Simulation summary

When the (1 0 0) surface plane of Fe₂Pd₆Cu in #69 (film thickness 7.8 Å) is calculated with DFT-PBEsol, the net spin moment is 0.92 Bohr magnetons per atom. We ran HSEsol on the (0 1 0) surface plane of Sr₂GdO₄ in #55 (film thickness 5.0 Å) and found that its net spin moment is 0.86 Bohr magnetons per atom.